crystal & theory & d_min(N–Rh), adsorbate N to surface Rh [angstrom] & carbon–carbon bond length in the adsorbate [angstrom] & longest C–N bond in the adsorbed species [angstrom] \\
\hline
CH3CH2NHCH3 adsorbed on Rh(111) & rev-vdW-DF2 & 2.18 & 1.51 & 1.49 \\